Calculated properties

crystal	case	functional	remark	result
non-crystalline SiO2	one N2 molecule, TS geometry at one supercell's bottleneck, ringed by 7 Si and 7 O atoms and centred 2.23 Å from the nearest atom of the empty host, with a closest N–O contact of 2.54 Å	r2SCAN+rVV10	a learned potential made the glass	sum of the net Bader charges of the molecule's atoms -0.02 e; separation of the bonded atoms in the molecule 1.111 Å; maximum atomic displacement of the glass 0.31 Å; host strain energy 0.30 eV
amorphous silicon oxycarbide with 9% C and no H (modelled as Si42C10O64)	one Cl2 molecule, at one cell's bottleneck, in a ring of 12 Si, 2 C and 10 O atoms, centred 2.88 Å from the nearest atom of the undisturbed glass, closest contact Cl to O 2.93 Å, at the transition state	r2SCAN+rVV10	the glass is a bond-switching model; for the intact gas, which may also react with the glass; the top is approximate, as no saddle converged	sum of the net Bader charges of the molecule's atoms 0.01 e; separation of the bonded atoms in the molecule 1.976 Å; maximum atomic displacement of the glass 0.13 Å; host strain energy 0.04 eV
borophosphosilicate glass with a 3:2:14 molar ratio of boron to phosphorus to silicon (model composition Si28B6P4O75)	one HCl molecule, transition state for passage through the bottleneck of one cell (ring of 7 Si, 2 B and 9 O), centred 2.1 Å from the nearest atom of the undeformed glass, tightest contact H to O at 1.95 Å	r2SCAN+rVV10	the glass is a bond-switching model; for the intact gas, which may also react with the glass; the top is approximate, as no saddle converged	sum of the net Bader charges of the molecule's atoms 0.01 e; separation of the bonded atoms in the molecule 1.290 Å; maximum atomic displacement of the glass 0.88 Å; host strain energy 0.49 eV
H-containing amorphous SiOCN (11 at.% H, simulated as Si40O40N18C10H14)	one NO molecule, at one cell's bottleneck, in a ring of 7 Si, 2 N and 5 O atoms, centred 1.8 Å from the nearest atom of the undisturbed glass, closest contact N to O 2.40 Å, at the transition state	r2SCAN+rVV10	the glass is a bond-switching model; the search can miss sites where the gas takes an electron or reacts	sum of the net Bader charges of the molecule's atoms -0.05 e; spin moment on the molecule normalized to the free-molecule value 0.96; separation of the bonded atoms in the molecule 1.166 Å; maximum atomic displacement of the glass 1.37 Å; host strain energy 0.80 eV